## monoclinic HfO₂ in P2₁/c, Hᵢ–Mg_Hf center, charge -1, C1 symmetry, local vibrational mode: the 3rd highest of 3, a bend or wag of H across its bond to O
r²SCAN results
remark: its lab check passed, but had no case like this; may lie within the host's longitudinal optical band
mode frequency (harmonic): 836 1/cm
harmonic LVM frequency (one oxygen close to the defect as ¹⁸O instead of ¹⁶O): 829 1/cm

## Ge(100)-(2×1) with coadsorbed OH and H (one pair per dimer, all OH along one edge of the dimer row), band of the rock of CH3 bonded to Si (mixed with the antisymmetric Si-C stretch of CH3 bonded to Si; the 2nd highest in wavenumber of 3 such; 2 modes per cell) at the reacting site after the step O-H* + SiMe3(NMe2) → O-SiMe3* + HNMe2, 1.3 nm² cell
GGA-PBEsol results
remark: the product may have lower forms
intensity-weighted centroid of the harmonic frequencies: 734 1/cm

## wurtzite GaN in P63mc, Mg on Ga's site next to Sc on Ga's site, charge -1, Cs symmetry, local vibrational mode: the highest of 3, in a phonon gap
r²SCAN results
remark: its lab check passed, but had no case like this
mode frequency (harmonic): 382 1/cm
harmonic wavenumber ν̃ of the ²⁶Mg-labelled defect (²⁶Mg replacing ²⁴Mg): 376 1/cm

## amorphous SiO₂ slab bearing 4.1 OH per square nanometer of surface, band of the twist of CH2 bonded to C and N (2 modes per cell) at the reacting site after the step O-H* + O-Hf(NEtMe)3* → (O)2Hf(NEtMe)2* + HNEtMe (earlier: Hf(NEtMe)4 binds at O-H and loses NEtMe as HNEtMe), 1.5 nm² cell
rev-vdW-DF2 results
remark: such values missed their lab check in r2SCAN+rVV10; one small patch, and a learned potential made the glass; the product may have lower forms
intensity-weighted centroid of the harmonic frequencies: 1292 1/cm

## bare ruthenium (0001) substrate, band of the symmetric Ru-O stretch of OH bonded to three Ru (mixed with the skeletal bend at Ru bonded to O and 9 Ru; one mode per cell) at the reacting site after the step H2O → OH* + H* (H2O dissociates at a bond to H), 1.0 nm² cell
r2SCAN+rVV10 results
remark: such values missed their lab check in r2SCAN+rVV10; the product may have lower forms
harmonic normal-mode frequency: 444 1/cm
harmonic wavenumber with deuterium substituted for hydrogen: 432 1/cm

## α-Al₂O₃ in R3̄c, Ca_Al–C_Al center, charge 0, C1 symmetry, local vibrational mode: the 2nd highest of 3
RPBE at r2SCAN's lattice results
remark: its lab check passed, but had no case like this
mode frequency (harmonic): 1330 1/cm

## saturated AlN(101̄0) with one Al–NH₂ bond per topmost Al and one N–H bond per topmost N, band of the skeletal bend at N bonded to two C and Hf (mixed with the rock of CH3 bonded to C; antisymmetric Hf-N stretch of N bonded to two C and Hf; one mode per cell) at the reacting site after the step N-H* + Hf(NEtMe)4 → N-Hf(NEtMe)3* + HNEtMe, 0.9 nm² cell
r2SCAN+rVV10 results
remark: noisy force constants; the product may have lower forms
harmonic normal-mode frequency: 554 1/cm
harmonic wavenumber with deuterium substituted for hydrogen: 470 1/cm

## bare molybdenum (110) substrate, band of the antisymmetric C-H stretch of CH2 bonded to C and S (mixed with the antisymmetric C-H stretch of CH3 bonded to C; one mode per cell) at the reacting site after the step EtSH → SEt* + H* (EtSH dissociates at a bond to H), 1.1 nm² cell
rev-vdW-DF2 results
remark: such values missed their lab check in r2SCAN+rVV10; the product may have lower forms
harmonic normal-mode frequency: 3028 1/cm

## Si(001)-2×1 surface without adsorbates, gain peak (mostly the Si-H stretch of SiH bonded to three Si) in the infrared difference spectrum (after less before, reacting groups only, field normal to the surface, 20 cm-1 line width) of the step SiH2Cl2(g) → SiHCl2* + H* (at the two atoms of one dimer (bare Si and bare Si)), 2.4 nm² cell
r2SCAN+rVV10 results
remark: the product may have lower forms
harmonic normal-mode frequency: 2164 1/cm

## β-phase Si₃N₄ (0001) surface with areal densities of 6.0 NH₂/nm² and 6.0 NH/nm², band of the scissor of NH2 bonded to Hf and Si (the higher in wavenumber of 2 such; one mode per cell) at the reacting site after the step N-H* + Hf(OMe)4 → N-Hf(OMe)3* + MeOH, 1.5 nm² cell
r2SCAN+rVV10 results
remark: such values missed their lab check in r2SCAN+rVV10; the product may have lower forms
harmonic normal-mode frequency: 1588 1/cm
harmonic wavenumber with deuterium substituted for hydrogen: 1173 1/cm

## monoclinic ZrO₂, Hᵢ–Ta_Zr center, charge 0, C1 symmetry, local vibrational mode: the 3rd highest of 3
HSE06 at r2SCAN's lattice results
mode frequency (harmonic): 1013 1/cm

## ZnO, Hᵢ–Mg_Zn center, charge +1, Cs symmetry, local vibrational mode: the 4th highest of 7 found about its light atoms
r²SCAN results
remark: its lab check passed, but had no case like this; may lie within the host's longitudinal optical band
mode frequency (harmonic): 596 1/cm
harmonic wavenumber ν̃ of the ²⁶Mg-labelled defect (²⁶Mg replacing ²⁴Mg): 590 1/cm

## gaseous FeOF⁻, quintet, anion of: fluorooxoiron
ωB97X-D3(BJ) results
mode 1 harmonic frequency (4 modes sorted low to high): 151 1/cm
mode 2 harmonic frequency (4 modes sorted low to high): 154 1/cm
mode 3 harmonic frequency (4 modes sorted low to high): 509 1/cm
mode 4 harmonic frequency (4 modes sorted low to high): 855 1/cm